LDA on r2SCAN+rVV10 geometries run on substitutional iron at the Hf site in the 180° polarization domain wall lying on (010) in Pca2_1 Hf₀.₅Zr₀.₅O₂, X2^- mode changes sign across the DW, polar layers unshifted (locally Pbca), [001] layered cation ordering, q = -1, site (0, 0, 0) in the nonpolar reference cell, 1 defect/53 Å² of DW, DW motion by O shifts across the cation plane (remark: not checked against measurements; uncorrected for its images' field, which can attract the wall) finished: domain-wall step barrier through the defect, easier direction = 0.772 eV, activation energy of the single wall step that crosses the defect, taken in the harder direction = 0.790 eV, highest overall energy barrier for domain-wall motion past the defect in the easier direction = 0.811 eV, overall migration barrier of the domain wall past the defect in the harder direction = 0.812 eV